Within r2SCAN+D3(BJ)-ATM, Cs3Rb3Zn2HgTe3 (Imm2) (remark: doubtful: it includes the strain energy of another functional's geometry) is found to have a ΔH_mix relative to CsRbHgTe (F-43m) and CsRbZnTe (F-43m) of 0.101 meV per atom.